Compound & Space group & Case & Method & Result \\
\hline
γ-Ni$_2$SiO$_4$ & - & Rh at the Ni position, 1 in every 16 substituted & r2SCAN+rVV10 & largest on-site spin moment 1.683 μB \\
Ba4O3 & P-43m & Ca substituting for Ba, 1 in 16 & evGW0@r2SCAN & computed maximum gap around the Fermi energy 0.744 eV; computed ε(lowest unoccupied) − ε(highest occupied) 0.261 eV \\
MgLa$_2$(0 0 1) surface & Cmcm & 5.7 Å thick film & r²SCAN & average nearest-neighbor distance ⟨d$_{NN}$⟩ 3.388 Å; separation of the closest pair of atoms 3.317 Å \\
LuLi$_4$Ag & P6/mmm & - & PET-OMAD-S (machine-learned potential) & arithmetic mean of the Voigt and Reuss shear moduli 8.91 GPa; Young's modulus (Voigt–Reuss–Hill average) 24.27 GPa; highest Γ-point phonon frequency of the simulation cell 380.7 cm^-1; polycrystalline Poisson's ratio ν (Hill average) 0.363 \\